Calculated properties

Crystal & Symmetry & Case & Method & Result & observed \\
\hline
ThOS & P4/nmm & - & DFT (r2SCAN) & ρ 8.68 g/cm^3; formation energy ΔE$_{cp}$ relative to the most competing phases -109 meV per atom & density = 8.78 g/cm³ (tetragonal) \\
YPaAl$_{2}$C$_{3}$ & Pmn2$_{1}$ & - & DFT (r2SCAN) & ρ 6.74 g/cm^3; energy of cohesion 6.25 eV/atom; density of states at the Fermi energy 0.044 per eV per atom & - \\
NaCa4(BO3)3 & Pm & - & DFT (r2SCAN) & ρ 3.09 g/cm^3; formation energy ΔE$_{cp}$ relative to the most competing phases 3 meV per atom; energy of cohesion 6.16 eV/atom & NaCa4(BO3)3 (Ama2): density = 3.056 g/cm³ (polycrystal, X-ray density, powder X-ray diffraction) \\
Ta2MoH2 & C2/m & - & DFT (r2SCAN) & ρ 13.53 g/cm^3; energy of cohesion 5.39 eV/atom; density of states at the Fermi energy 0.25 per eV per atom & - \\
Cs3LiAg2Te3 & Cmcm & - & r2SCAN+rVV10 & ρ 5.05 g/cm^3; formation energy ΔE$_{cp}$ relative to the most competing phases 18 meV per atom; energy of cohesion 2.90 eV/atom & - \\
PbBr$_{2}$ & Pnnm & - & optB86b-vdW & ρ 5.58 g/cm^3; formation energy ΔE$_{cp}$ relative to the most competing phases 45 meV per atom & PbBr2 (Pnma): density = 6.66 g/cm³ (given as specific gravity) \\
Rb6HgTe4 & P63mc & - & r2SCAN+rVV10 & ρ 4.25 g/cm^3; formation energy ΔE$_{cp}$ relative to the most competing phases -23 meV per atom; energy of cohesion 2.52 eV/atom & - \\
ZrN2 & I4/mcm & - & DFT (r2SCAN) & ρ 6.57 g/cm^3; formation energy ΔE$_{cp}$ relative to the most competing phases 456 meV per atom; energy of cohesion 6.03 eV/atom; density of states at the Fermi energy 0.13 per eV per atom & - \\
Rb4Te & R-3m & - & rev-vdW-DF2 & ρ 2.30 g/cm^3; formation energy ΔE$_{cp}$ relative to the most competing phases 77 meV per atom; density of states at the Fermi energy 0.43 per eV per atom & - \\
BaPtP & P2$_{1}$3 & - & DFT-PBEsol & ρ 8.77 g/cm^3; density of states at the Fermi energy 0.34 per eV per atom & - \\
LiPtH2 & R-3m & - & DFT (r2SCAN) & ρ 9.83 g/cm^3; formation energy ΔE$_{cp}$ relative to the most competing phases 67 meV per atom; energy of cohesion 3.37 eV/atom; density of states at the Fermi energy 0.13 per eV per atom & - \\
La2CCl & R-3m & - & DFT (r2SCAN) & ρ 5.70 g/cm^3; formation energy ΔE$_{cp}$ relative to the most competing phases -39 meV per atom; energy of cohesion 5.46 eV/atom; density of states at the Fermi energy 0.41 per eV per atom & - \\
K$_{3}$Tl$_{3}$Pb$_{2}$ & R$\bar{3}$m & - & r2SCAN+rVV10 & ρ 6.77 g/cm^3; formation energy ΔE$_{cp}$ relative to the most competing phases 153 meV per atom; energy of cohesion 2.09 eV/atom; density of states at the Fermi energy 0.58 per eV per atom & - \\
BaCr2O7 & C2/c & - & DFT (r2SCAN) & ρ 3.66 g/cm^3; formation energy ΔE$_{cp}$ relative to the most competing phases -3 meV per atom; energy of cohesion 5.11 eV/atom & - \\
NaHoIn$_{6}$ & P4/mmm & - & DFT (r2SCAN) & ρ 7.43 g/cm^3; density of states at the Fermi energy 0.33 per eV per atom & - \\
Na$_{2}$ZnGeSe$_{4}$ & I$\bar{4}$ & - & r2SCAN+rVV10 & ρ 4.05 g/cm^3; formation energy ΔE$_{cp}$ relative to the most competing phases 20 meV per atom; energy of cohesion 3.21 eV/atom & - \\
As$_{8}$O$_{4}$ & I$\bar{4}$2m & - & DFT (r2SCAN) & ρ 4.23 g/cm^3; formation energy ΔE$_{cp}$ relative to the most competing phases 214 meV per atom; energy of cohesion 3.32 eV/atom & - \\
TlBiF$_{4}$ & R$\bar{3}$m & - & r2SCAN+rVV10 & ρ 7.53 g/cm^3; energy of cohesion 3.78 eV/atom & - \\
In$_{10}$Pb$_{3}$Te$_{3}$ & P4/mmm & - & r2SCAN+rVV10 & ρ 7.72 g/cm^3; energy of cohesion 2.84 eV/atom; density of states at the Fermi energy 0.33 per eV per atom & - \\
Y$_{2}$S$_{3}$ & R$\bar{3}$c & non-spin-polarized & r2SCAN+rVV10 & ρ 3.62 g/cm^3; energy of cohesion 5.98 eV/atom & Y2S3 (P21/m): cohesive energy = 5.91 eV per atom (heats of formation); Y2S3 (monoclinic, P21/m): density = 3.87 g/cm³ (theoretical density) \\
CsICl$_{4}$ & C2/c & - & r2SCAN+rVV10 & ρ 3.40 g/cm^3; formation energy ΔE$_{cp}$ relative to the most competing phases -49 meV per atom; energy of cohesion 2.35 eV/atom & CsICl4 (phase not stated): density = 3.374 g/cm³ \\
tetragonal LaVO$_{4}$ & I4$_{1}$/amd & - & DFT (r2SCAN) & ρ 4.62 g/cm^3; energy of cohesion 6.61 eV/atom & - \\
Nb$_{2}$ReAu$_{2}$ & I4/mmm & - & DFT-PBEsol & ρ 15.38 g/cm^3; density of states at the Fermi energy 0.41 per eV per atom & - \\
Th$_{2}$N$_{2}$ClF & R3m & - & DFT (r2SCAN) & ρ 7.98 g/cm^3; energy of cohesion 6.69 eV/atom & - \\